formula	case	functional	remark	segregation energy E_seg (zero: solute substituting in bulk MoSi2, negative: bound) [eV]
S substituting on the Si site at the (211) twin interface in C11b-type MoSi2	solute swapped for a Si atom 2.0 Å from the plane of the boundary, one per 0.85 nm² of boundary area	DFT-r2SCAN	not checked against measurements	-0.14
S substituting for Si at the coincidence interface of tetragonal MoSi2(110) with Si-terminated 3C-SiC(111)	substituting for Si 1.0 Å from the interface plane, one solute atom per 0.71 nm², matched at 4:9 surface cells, rotated by 0.1°, SiC strained by -2% and -2.3%	DFT-r2SCAN	not checked against measurements; an idealized interface, with no sites tried inside the SiC	-1.99
Cl substituting for Si at the coincidence interface of tetragonal MoSi2(110) with β-Si3N4(0001)	substituting for Si on the interface plane, one solute atom per 0.53 nm², matched at 3:1 surface cells, rotated by 29.9°, Si3N4 strained by 3.1% and 2.8%	DFT-r2SCAN	not checked against measurements; an idealized interface, with no sites tried inside the Si3N4; the solute relaxes over 1 Å off that site	-1.99
molybdenum on Si sites in the tetragonal MoSi2(110) / N-terminated TiN(111) coincidence interface	antisite defect on an Si site 0.1 Å off the interface plane, 1 antisite per 0.71 nm², 4:9 surface-cell ratio, 0.1° in-plane rotation, TiN under 0.9% and 0.6% strain	DFT-r2SCAN	not checked against measurements; an idealized interface, with no sites tried inside the TiN; the antisite atom relaxes over 1 Å off that site	-2.91